Calculated properties

Calculations on SrCu2O3 (Cmmm) (+3% uniaxial strain along [001], other dimensions held) with DFT-PBEsol yield a N(E) within ~0.2 eV of E_F of 0.313 states/eV per atom, an E_strained − E_unstrained of 3.196 meV atom⁻¹ and a uniaxial tensile stress (negative in compression) of 2.929 GPa.

With DFT-r2SCAN, we obtain for Zn₂Sn₂SeTe₃ (R-3m, no. 166) a volumetric mass density of 6.547 g cm⁻³, a nearest-neighbor distance averaged over all atoms of 2.941 Å, a unit-cell edge length a of 4.184 Å, a c lattice constant of 41.65 Å and a Zn-site bond length averaged over the 6 nearest neighbours of 2.846 Å.

With DFT-PBEsol, we obtain for GaTi₂C MAX phase a mean atomic volume of 13.4 Å³/atom.

Calculations on H₄MnO₂Cl₂ (C2/m, no. 12) (+3% axial strain in the [001] direction) with CHGNet 0.3.0 (machine-learned potential) (remark: not the ground state; doubtful: it relaxed to a cell whose proportions differ from the given one's by over 8%) yield an E_strained − E_unstrained of 0.490 meV atom⁻¹ and a uniaxial tensile stress (negative in compression) of 0.378 GPa.

Calculations on Pt6InAl (P4/mmm) with PET-OMat-S (machine-learned potential) (remark: without LO-TO splitting) yield an ω_max(Γ) of 236 cm^-1.

With DFT-HSE06, we obtain for delta-oxovanadium(V) phosphate a calculated band gap of 3.42 eV.

Calculations on AsSb5 (Cm) (-0.8% biaxial strain in the (001) plane) with DFT (LDA) yield a N(E) within ~0.2 eV of E_F of 0.100 states/eV per atom.

With DFT-PBEsol, we obtain for ZnIrCa₂O₆ (C2/m, no. 12) a net magnetization of 0.27 μB per atom.